Calculations on an O atom (bonded to 2 In and 1 Zn at 1.97 to 2.10 Å) in amorphous InGaZnO4 (defect-free, quenched sample 6) with r2SCAN with semicore states (remark: such values missed their lab check; a learned potential made the glass) yield a C_Q(¹⁷O) of 3.94 MHz.